CdMgSSe (R3m), -1.5% biaxial strain in the (0001) plane; r²SCAN (remark: without LO-TO splitting); highest phonon wavenumber at q = 0 (without LO–TO splitting) 320 cm^-1
PtCdH6 (R-3), on the lattice of PdPtH6; HSE06 (remark: without LO-TO splitting); highest phonon wavenumber at q = 0 (without LO–TO splitting) 2232 cm^-1
Ru2NbTi (P4/mmm), +3.6% shear strain between [100] and [001]; HSE12 (remark: without LO-TO splitting); highest phonon wavenumber at q = 0 (without LO–TO splitting) 276 cm^-1
Ca2AuGa (Fm-3m); HSE06 (remark: without LO-TO splitting); highest phonon wavenumber at q = 0 (without LO–TO splitting) 198 cm^-1
AlCu2BS4 (I-4), -0.8% biaxial strain in the (001) plane; HISS (remark: without LO-TO splitting); highest phonon wavenumber at q = 0 (without LO–TO splitting) 668 cm^-1
MoHfS3Te (P3m1), at 4 GPa; rVV10 (remark: without LO-TO splitting); highest phonon wavenumber at q = 0 (without LO–TO splitting) 422 cm^-1
ZrAgIn2 (P4/mmm); PBEsol (remark: without LO-TO splitting); highest phonon wavenumber at q = 0 (without LO–TO splitting) 199 cm^-1
Zr6ScGa2N3 (C2/m); PBEsol (remark: without LO-TO splitting); highest phonon wavenumber at q = 0 (without LO–TO splitting) 540 cm^-1